DFT results

ScV2Ge (space group P4mm) by r2SCAN meta-GGA → max. atomic moment 1.84 μ_B, μ_0M_s 0.15 T, Fermi-level spin polarization magnitude 72 %, E(lowest non-FM order) − E(FM) -74 meV per magnetic atom